compound & symmetry & system & method & remark & result \\
\hline
InGaZnO$_{4}$ (amorphous, bare surface) & - & C atom (in C2H6Al; bonded to 3 H and Al, and to Zn of the surface) of reacted AlMe3 (split into C2H6Al (on O and Zn) and CH3 (on In)), coverage 0.86 per nm² & PBEsol ΔSCF on r2SCAN+rVV10 geometries & its lab check passed, but had no case like this; one small patch, and a learned potential made the glass; other products may be lower & C 1s BE (vs. E$_{vac}$ of the adsorbate-free surface, one-point calibration to experiment) 290.04 eV \\
cubic cobalt disilicide & Fm$\bar{3}$m, no. 225 & point defect $\mathrm{Pd_{Co}}$ & PBEsol & not checked against measurements & defect formation energy relative to the lowest-energy Pd site at the Co-rich limit where a native defect becomes spontaneous 0.00 eV; defect formation energy relative to the lowest-energy Pd site at the Si-rich limit where a native defect becomes spontaneous 0.00 eV; formation energy relative to the most stable Pd site, at the midpoint of the chemical potential range 0.00 eV \\
an intermediate of the gas-phase ligand exchange Ir(CH2CHCH2)(CO)3 + Si2H6 → IrH(CO)3 + CH2CHCH2SiH2SiH3 & - & singlet, whose only reacting bonds are the old Ir-C and the new Ir-H & r2SCAN-D4//ωB97X-D3(BJ) & not checked against measurements & H$_{rel}$ (298 K, separated reactants as zero) -36.1 kJ mol⁻¹ \\
CH$_{3}$* → CH$_{2}$* + H* on Rh(211) & - & - & r2SCAN+rVV10//rev-vdW-DF2 & the same calculation in rev-vdW-DF2 missed its lab check; the slab's lower magnetic state isn't used & activation energy from the adsorbed reactant 0.41 eV \\
amorphous indium zinc oxide with an atomic In:Zn ratio of 1:1 & - & Zn atom (bonded to 4 O; 3.77 Å from the defect) at an O vacancy holding one H (charge +1; as H on metal; the missing O was bonded to 1 In and 3 Zn; nearest metals Zn at 1.9 Å, In at 1.9 Å, Zn at 2.1 Å, Zn at 2.6 Å and Zn at 3.3 Å) & r2SCAN & such values missed their lab check; a learned potential made the glass & C_Q(⁶⁷Zn) -17.1 MHz; quadrupolar asymmetry 0.79 \\
otherwise H-passivated 4H-SiC(0001) surface with bilayer-high steps & - & reaction SiH2(g) + CH3* → CH2(SiH3)* (insertion in a surface bond) at a surface C atom at a step's edge, a neighbouring C bears H, 2.62 nm² cell & transition-state theory on ωB97M-V//r2SCAN+rVV10 & not checked against measurements & log10 k (s⁻¹) for barrier crossing from the adsorbed state, 1100 °C 7.5; log10 k (s⁻¹) for barrier crossing from the adsorbed state, 1350 °C 8.3; log10 k (s⁻¹) for barrier crossing from the adsorbed state, 1600 °C 8.8 \\
the reaction MoO2Cl2(g) + CH3OH(g) → Mo(s) + HCHO(g) + O2(g) + 2 HCl(g) & - & - & CCSD(T) with measured sublimation enthalpies & - & ΔH$_{rxn}$(298 K) 5.36 eV \\
MFM capacitor of tetragonal (P4mm) BaTiO$_{3}$ (001) with its TiC(001) top and bottom electrodes shorted & - & 16 cation planes thick, ending in TiO2 below and BaO above, rock-salt TiC strained to fit the film, abrupt single-domain model, polarized toward the top interface & LDA on r2SCAN+rVV10 geometries & not checked against measurements; the electrode is strained by up to 8.2%; a band edge may be pinned at the Fermi level & electric field in the film perpendicular to the interfaces (positive in the polarisation direction) -1.6 MV/cm \\
MoS$_{2}$/CuBiP$_{2}$S$_{6}$ heterostructure (monolayer on polar monolayer) & - & 2×2 on 1×1 cells, the polar layer strained to fit, the polar layer's dipole towards MoS2, which lies on its side with the Cu & r2SCAN+rVV10 & not checked against measurements & MoS$_{2}$ VBM vs. vacuum below the polar layer -6.249 eV; conduction band minimum of MoS$_{2}$ relative to the vacuum level below the polar layer -4.599 eV \\
gaseous SiCl3(NMe2) & - & name: trichloro(dimethylamino)silane & ωB97X-D3(BJ) & - & largest ∠Cl–Si–N 114 ° \\
gas-phase reaction NbCl4(NEtMe) → NbCl4 + NEtMe & - & - & ωB97M-V//PBE0-D3(BJ) & not checked against measurements; unsure, as CCSD(T) disagrees & bond dissociation enthalpy, ΔH_298 231.0 kJ mol⁻¹; reaction Gibbs free energy at 298 K and 1 bar 174 kJ mol⁻¹; reaction Gibbs free energy at 500 K and 1 bar 135 kJ mol⁻¹; reaction Gibbs free energy at 700 K and 1 bar 97 kJ mol⁻¹ \\
clean Al(111) surface & - & O atom (bonded to H and C, and to Al of the surface; donating an H bond to O) of intact adsorbed acetylacetone (enol), coverage 0.91 per nm² & RPBE ΔSCF on r2SCAN+rVV10 geometries & not checked against measurements & core-level O 1s binding-energy shift (relative to O bonded to H and C in gaseous Hacac, after adding the adsorbate-free surface's work function) -1.67 eV \\